We ran r2SCAN meta-GGA on TiPd8Zn2 (space group Immm) and found that its unsigned quadrupole coupling constant (QCC) of Zn is 2.79 MHz and its highest NQR transition frequency for Zn is 0.831 MHz.
We ran r2SCAN meta-GGA on NbV2Ir3 (space group P4/mmm, No. 123) and found that its electronic density of states at the Fermi level N(EF) is 0.78 per eV per atom.
We ran r2SCAN meta-GGA on NdCuW2O8 (space group P-1, No. 2) and found that its elastic tensor component C24 is 0.7 GPa, its elastic tensor component C25 is 10.0 GPa, its elastic tensor component C26 is -37.1 GPa, its elastic tensor component C34 is 7.6 GPa, its elastic tensor component C35 is -17.6 GPa and its elastic tensor component C36 is -21.7 GPa.
We ran r2SCAN+rVV10 on K2MgNpSe4 (space group P2/m, No. 10) and found that its splitting between the top valence band and the next same-spin band is 0.12 eV.
We ran r2SCAN meta-GGA on Sc4GaPSe2 (space group P2/m, No. 10) and found that its average partial charge on scandium by Bader partitioning is 1.61 e, its average partial charge on gallium by Bader partitioning is -1.74 e, its average partial charge on phosphorus by Bader partitioning is -1.87 e and its average partial charge on selenium by Bader partitioning is -1.42 e.
We ran r2SCAN meta-GGA on LiTbCu2P2 (space group P-3m1) and found that its shear modulus μ is 62.8 GPa, its E is 154 GPa, its ν is 0.23, its mass density is 6.55 g/cm^3, its B is 89.8 GPa and its elastic anisotropy index Aᵁ is 1.4.
We ran r2SCAN meta-GGA on MgAu2Ge (space group P21/m, No. 11) and found that its width of the hyperbolic frequency range is 0.00 eV and its mean ε2 over 800–2500 nm (interband only, no Drude term) is 44.
We ran r2SCAN+rVV10 on C18H18N8NiO2 (space group P-1) and found that its electron occupation of the 2p subshell per nitrogen atom is 3.8, its VBM-referenced center of mass of the occupied N 2p partial DOS is -4.22 eV, its electron occupation of the 1s subshell per hydrogen atom is 0.7 and its VBM-referenced center of mass of the occupied H 1s partial DOS is -6.19 eV.
We ran r2SCAN shifted to the HSE06 gap on Li4GeSiO6 (space group C2, No. 5) and found that its index of refraction at 589 nm for light polarized perpendicular to the ab-plane is 1.72, its index of refraction along b at a wavelength of 589 nm is 1.76 and its refractive index na at 589 nm is 1.76.
When Ba2CeCu2S5 (space group C2/m) is calculated with r2SCAN meta-GGA, the elastic tensor component C11 is 80.1 GPa, the elastic tensor component C12 is 39.8 GPa, the elastic tensor component C13 is 41.2 GPa, the elastic tensor component C22 is 113 GPa, the elastic tensor component C23 is 24.1 GPa and the elastic tensor component C33 is 90.5 GPa.
When C18H34N4O6 (space group P-1, No. 2) is calculated with r2SCAN+rVV10, the average partial charge on carbon by Bader partitioning is 0.45 e, the average partial charge on hydrogen by Bader partitioning is 0.13 e, the average partial charge on oxygen by Bader partitioning is -1.27 e and the average partial charge on nitrogen by Bader partitioning is -1.26 e.
When AuV2O6 (space group P-1, No. 2) is calculated with r2SCAN+U, the elastic tensor component C11 is 189 GPa, the elastic tensor component C12 is 24.1 GPa, the elastic tensor component C13 is 57.8 GPa, the elastic tensor component C22 is 64.6 GPa, the elastic tensor component C23 is 32.7 GPa and the elastic tensor component C33 is 84.4 GPa.
When BiCu2Se3 (space group Cc, No. 9) is calculated with r2SCAN+rVV10, the occupied Se 4p band center relative to the Fermi level is -3.29 eV.
We ran r2SCAN+rVV10 on Ta10TeSe3 (space group P4mm) and found that its average partial charge on tantalum by Bader partitioning is 0.36 e, its average partial charge on tellurium by Bader partitioning is -0.65 e and its average partial charge on selenium by Bader partitioning is -0.97 e.
When Mg5Au2Zn (space group Pbam) is calculated with r2SCAN meta-GGA, the atomic volume is 18 Å^3/atom.
When ZrBr2Cl2 (space group P2/c, No. 13) is calculated with r2SCAN+rVV10, the atomic volume is 30 Å^3/atom.
When MgMn6Nb4O18 (space group P3, No. 143) is calculated with r2SCAN+U, the average partial charge on magnesium by Bader partitioning is 1.76 e, the average partial charge on manganese by Bader partitioning is 1.63 e, the average partial charge on niobium by Bader partitioning is 2.81 e and the average partial charge on oxygen by Bader partitioning is -1.27 e.
When Ce2ThO6 (space group Immm, No. 71) is calculated with r2SCAN meta-GGA, the nearest-neighbour bond length d(Ce–O) is 2.35 Å and the nearest-neighbour bond length d(Th–O) is 2.40 Å.
We ran r2SCAN+U on LiBaCeBr6 (space group P-31c, No. 163) and found that its magnetic moment at the Ce site is 1.01 Bohr magnetons.
When CaB2C (space group P42/mbc, No. 135) is calculated with r2SCAN meta-GGA, the ε″ (interband, 3 eV) is 4.4 and the ε″ (interband, 5 eV) is 3.6.
We ran r2SCAN+rVV10 on LaHBrF (space group R-3m) and found that its effective mass of conduction electrons within the a–b plane is 4.3 m_0 and its electron effective mass along c is 7.1 m_0.
We ran r2SCAN meta-GGA on BaRhZn2In (space group P4/mmm, No. 123) and found that its elastic tensor component C11 is 153 GPa, its elastic tensor component C12 is 20.0 GPa, its elastic tensor component C13 is 11.7 GPa, its elastic tensor component C33 is 202 GPa, its elastic tensor component C44 is 8.6 GPa and its elastic tensor component C66 is 22.8 GPa.
When Sn3GeSe4 (space group Pm, No. 6) is calculated with r2SCAN+rVV10, the energy above the convex hull is 14 meV atom⁻¹, the cohesive energy per atom is 3.56 eV/atom, the mass density is 5.88 g/cm^3 and the formation energy per atom including spin-orbit coupling is -0.397 eV/atom.
When CsPu2F7 (space group Cmmm, No. 65) is calculated with r2SCAN+U, the formation enthalpy is -3.9 eV/atom.